{"compound": "hexagonal diamond Si", "space_group": "P63/mmc", "system": "Nb substituting for Si, 1 in 36", "method": "PBEsol+DMFT", "largest long-lived d-shell local moment in the paramagnetic state [μ_B]": 0.961, "largest instantaneous d-shell magnetic moment [μ_B]": 1.878}